{"compound": "FeTi2Si2", "space_group": "P4/mbm", "method": "rev-vdW-DF2", "theoretical electronic band gap [eV]": 0.00}
{"compound": "Rb2SrSn2S4", "space_group": "C2/m", "method": "r2SCANh", "theoretical electronic band gap [eV]": 1.49}
{"compound": "Ga2SbAs", "space_group": "Cmmm", "method": "TPSSh", "theoretical electronic band gap [eV]": 0.61, "expt.": "GaAs0.5Sb0.5 (alloy, F-43m): band gap 0.81 eV"}
{"compound": "K2Li2ThS4(010) surface", "space_group": "C2/m", "system": "6.2 Å film", "method": "HSE06 hybrid DFT", "theoretical electronic band gap [eV]": 2.29}
{"compound": "Zr4Ti4Zn4GaSi3", "space_group": "I222", "method": "GGA-PBEsol", "theoretical electronic band gap [eV]": 0.00}
{"compound": "Rb2O", "system": "(10-10) thin film, about 14 Å thick, with K for the outermost Rb", "method": "HSE06 hybrid DFT", "theoretical electronic band gap [eV]": 0.98}
{"compound": "InGa4As5(010) surface", "space_group": "Cm", "system": "6.1 Å film", "method": "HSE12s", "theoretical electronic band gap [eV]": 0.91, "expt.": "Ga0.8In0.2As (alloy, F-43m): band gap 1.13 eV (film, 300 K, direct; epitaxial single crystal on (100) GaAs, n = 1e17-1e18 cm-3, electroreflectance)"}
{"compound": "CoPd4Ni3", "space_group": "P3m1", "method": "HISS", "theoretical electronic band gap [eV]": 0.00}
{"compound": "In5N4P(11-20) surface", "space_group": "R3m", "system": "7.2 Å film", "method": "DFT-LDA", "theoretical electronic band gap [eV]": 0.50}
{"compound": "Nb3Si2(101) surface", "space_group": "P4/mbm", "system": "10.8 Å film", "method": "mBEEF", "theoretical electronic band gap [eV]": 0.00}
{"compound": "Hf2N2Se(11-20) surface", "space_group": "P63/mmc", "system": "7.2 Å film", "method": "MS-PBEl", "theoretical electronic band gap [eV]": 1.82}
{"compound": "KNaO", "space_group": "P3m1", "method": "B3PW91", "theoretical electronic band gap [eV]": 2.79}
{"compound": "V3PdCu(110) surface", "space_group": "I4mm", "system": "8.5 Å film", "method": "HSE06 hybrid DFT", "theoretical electronic band gap [eV]": 0.00}
{"compound": "ZnPo(110) surface", "space_group": "F-43m", "system": "20.0 Å film", "method": "optB86b-vdW", "theoretical electronic band gap [eV]": 0.28}
{"compound": "Sr2SeH2", "space_group": "C2/m", "method": "DD-RSH-CAM", "theoretical electronic band gap [eV]": 3.64}
{"compound": "MgHfNiCu", "space_group": "F-43m", "system": "(110) surface, 6.6 Å film", "method": "GGA-PBEsol", "theoretical electronic band gap [eV]": 0.00}
{"compound": "Pd2S3", "space_group": "Pmmn", "system": "nanosheet, 2 layers", "method": "HSE06+D3", "theoretical electronic band gap [eV]": 1.32}
{"compound": "NiCu2Al2", "system": "(0001) thin film, about 10 Å thick (on the ordered crystal's own axes)", "method": "HSE12s", "theoretical electronic band gap [eV]": 0.00}
{"compound": "BaSr2Si3O9", "space_group": "R3m", "method": "optB86b-vdW", "theoretical electronic band gap [eV]": 4.33}
{"compound": "ZrSbSe(100) surface", "space_group": "Immm", "system": "3.8 Å film", "method": "GGA-PBEsol", "theoretical electronic band gap [eV]": 0.00}
{"compound": "Zr4Ag", "space_group": "I4/mmm", "method": "GGA-PBEsol", "theoretical electronic band gap [eV]": 0.00}
{"compound": "LiVF4(010) surface", "space_group": "Cmmm", "system": "10.0 Å film", "method": "PBEsol+DMFT", "theoretical electronic band gap [eV]": 1.97}
{"compound": "V8Sn(101) surface", "space_group": "I4/mmm", "system": "5.8 Å film", "method": "HSE06 hybrid DFT", "theoretical electronic band gap [eV]": 0.00}
{"compound": "Ca5Mg4Y", "space_group": "P4/mmm", "system": "(110) surface, 5.5 Å film", "method": "HSEsol", "theoretical electronic band gap [eV]": 0.00}
{"compound": "BeCdO2", "space_group": "I-42d", "method": "r2SCAN+rVV10", "theoretical electronic band gap [eV]": 1.92}
{"compound": "ScAsTe", "system": "(010) thin film, about 8 Å thick (on the ordered crystal's own axes), with P for the outermost As", "method": "GGA-PBEsol", "remark": "doubtful: the gap is so narrow that the bands may be crossed or inverted", "theoretical electronic band gap [eV]": 0.02}
{"compound": "Al5Ga3Ge4O20", "space_group": "P1", "method": "r2SCAN meta-GGA", "theoretical electronic band gap [eV]": 3.94}
{"compound": "AgHgSI", "space_group": "Pmma", "method": "evGW@r2SCAN", "theoretical electronic band gap [eV]": 2.70}
{"compound": "Ag3SeF2(010) surface", "space_group": "Immm", "system": "7.7 Å film", "method": "HSE06 hybrid DFT", "theoretical electronic band gap [eV]": 0.00}
{"compound": "Sc4TiAs5(100) surface", "space_group": "I4/m", "system": "8.4 Å film", "method": "r2SCAN meta-GGA", "theoretical electronic band gap [eV]": 0.00}
{"compound": "TiCoPtGa", "system": "(100) thin film, about 10 Å thick, with Pb for the outermost Ga", "method": "BEEF-vdW", "theoretical electronic band gap [eV]": 0.00}
{"compound": "Ba2AuP", "space_group": "R3m", "system": "(11-20) surface, 4.6 Å film", "method": "HISS+SOC", "theoretical electronic band gap [eV]": 1.72}